Formula, Symmetry, Method, Remark, net magnetic moment μ [μ_B/atom]
Mg8GaIr7F48 (magnesium gallium iridium fluoride), "R-3, No. 148", r²SCAN, the magnetic order is undecided, 0.12
MnFe7(AsO4)8, "Pm, No. 6", r2SCAN+U, the magnetic order is undecided, 0.02
Ta3SI3Br4, "P3m1, No. 156", rev-vdW-DF2, -, 0.00
ErMoO4Br, P-1, r²SCAN, 4f moments left out, 0.00
Nb2Pd3Se8 (niobium palladium selenide), "Pbam, No. 55", r²SCAN, -, 0.00
W2N, I41/amd, r2SCAN+rVV10, -, 0.00
Ti6AlC4 (titanium aluminum carbide), "Pmma, No. 51", r²SCAN, -, 0.00
Zr-Nb-Ga compound Zr3Nb2Ga3, "P63/mcm, No. 193", r²SCAN, -, 0.00
Sr-Pt-Cu compound Sr2Pt5Cu5, "Cmmm, No. 65", r²SCAN, -, 0.00
CaPd3Sb2 (calcium palladium antimonide), "C2/m, No. 12", r²SCAN, -, 0.00
Y4ZnI5, C2/m, r2SCAN+rVV10, -, 0.00
SrSm2Se4, I-42d, r2SCAN+rVV10, 4f moments left out, 0.00